DFT (r2SCAN) run on CsO₅SeV (P2₁) finished: Bader volume averaged over Cs sites = 37.0 Å³, Bader volume averaged over V sites = 7.4 Å³, Bader volume averaged over Se sites = 15.7 Å³, Bader volume averaged over O sites = 17.1 Å³
r2SCAN+rVV10 run on antifluorite Cl₆K₂Re (Fm3̄m) finished: 3p-projected electron count per K site in the occupied bands = 6.0, mean energy of the filled potassium 3p states measured from the valence band edge = -12.85 eV, 5d-projected electron count per Re site in the occupied bands = 5.0, mean energy of the filled rhenium 5d states measured from the valence band edge = -3.19 eV, 3p-projected electron count per Cl site in the occupied bands = 5.5, mean energy of the filled chlorine 3p states measured from the valence band edge = -2.97 eV
r2SCAN+rVV10 run on Cs₃F₂Pa₂Se₅ (I4/mmm) finished: magnetization M = 0.00 μ_B/atom
DFT (r2SCAN) run on lanthanum nickel ruthenium germanide La₂Ni₃RuGe₄ (P4̄m2) finished: product of resistivity and electron mean free path along the least favourable axis = 98.7 ×10⁻¹⁶ Ω m²
DFT (r2SCAN) run on intermetallic La₅Ir₂Sn₂ (Cmce) finished: Fermi-level DOS projected onto La 5d orbitals (per eV per La atom) = 0.80, Fermi-level DOS projected onto La 4f orbitals (per eV per La atom) = 0.079, Fermi-level DOS projected onto Ir 5d orbitals (per eV per Ir atom) = 0.24, Fermi-level DOS projected onto Sn 5s orbitals (per eV per Sn atom) = 0.027, Fermi-level DOS projected onto Sn 5p orbitals (per eV per Sn atom) = 0.48
hybrid DFT (HSE06) run on barium nickel fluoride BaNi₂F₈ (C2) finished: theoretical energy gap = 2.89 eV
DFT (r2SCAN) run on hafnium zinc oxide Hf₆Zn₆O (Fd3̄m) finished: plasma energy ħω_p = 2.08 eV, root-mean-square Fermi velocity = 1.79 ×10⁵ m/s, product of resistivity and mean free path = 22.6 ×10⁻¹⁶ Ω m²
DFT (r2SCAN) run on BaMg2In2 (P4/nmm) finished: interband contribution to ε_2 at 3 eV = 13, interband contribution to ε_2 at 5 eV = 3.2